formula & system & functional & remark & ΔE$_{seg}$ (bulk Ru substitutional reference, negative = exothermic segregation) [eV] \\
\hline
Nb at the (21-31) twin boundary in hcp Ru & substituting for Ru 2.4 Å from the boundary plane, one solute atom per 0.93 nm² & DFT (r2SCAN) & this method missed its lab check & -0.39 \\